{"compound": "Hf3ZrC2N2", "space_group": "Pm", "method": "PET-MAD-S 1.6 (machine-learned potential)", "volume [Å³ per atom]": 12.2}
{"compound": "Fe2Pt4CuNi intermetallic", "space_group": "P4/mmm", "system": "(1,1) superlattice", "method": "r²SCAN", "remark": "not the ground state", "net magnetization [μ_B/atom]": 1.16}